{"compound": "m-HfO2", "system": "Mg–Si complex (Mg_Hf–Si_Hf), charge -1, spin 1/2, about C1 symmetry, nucleus: Hf with 7 O at 2.00 to 2.26 Å, 2.2 Å from the atom with the most spin", "method": "HSE06", "remark": "this charge is never the stable one; the isotropic part lacks core polarization", "smallest-magnitude principal value of the ¹⁷⁷Hf hyperfine tensor [MHz]": -19.9, "intermediate-magnitude principal value of the ¹⁷⁷Hf hyperfine tensor [MHz]": -21.0, "principal component of A(¹⁷⁷Hf) with the largest absolute value [MHz]": -22.4}